Calculated properties

Formula	Symmetry	System	Theory	Surface energy [J/m²]
Ru3CoSc4	I4/mmm	(114) face	r2SCAN	1.95
Sn2ZrO6	Pbcn	(110) face	r2SCAN	1.60